Within r2SCAN+rVV10, Mo(CO)6 adsorbed on a full inhibitor layer of bis(dimethylamino)dimethylsilane (bound by SiMe2(NMe2)2 → SiC6H17N2* + ½ H2; 2.0 per nm²), less one molecule per cell, on clean Mo(110) surface (1.54 nm² cell) is found to have a minimum O(molecule)–Mo(surface) distance of 2.24 Å, a h(Mo) of the precursor above the uppermost heavy atom of the unperturbed layer of 0.6 Å and a net Bader charge on the adsorbed molecule of -0.35 e.